Simulation summary

[r²SCAN] CdAuO₂ (space group #2): electrons per atom (filled shells, Cd 4d) = 9.9, band centre from the valence band top (filled shells, Cd 4d) = -7.13 eV, electrons per atom (filled shells, Au 5d) = 9.1, band centre from the valence band top (filled shells, Au 5d) = -3.29 eV, electrons per atom (filled shells, O 2p) = 5.1, band centre from the valence band top (filled shells, O 2p) = -3.20 eV